Computed values

Ta4C2Se3S [Pm]; r²SCAN (remark: doubtful: it includes the strain energy of another functional's geometry); enthalpy of mixing ΔH_mix from the R3̄m end members Ta₂CS₂ and Ta₂CSe₂: 0.201 meV per atom
Ta₂CSeS [P2/m]; LDA (remark: doubtful: it includes the strain energy of another functional's geometry); enthalpy of mixing ΔH_mix from the R3̄m end members Ta₂CS₂ and Ta₂CSe₂: -0.779 meV per atom